First-principles data

EAM (force field) run on cubic Ti6PdAg (Pm-3) (remark: without LO-TO splitting) finished: highest Γ-point phonon frequency = 386 1/cm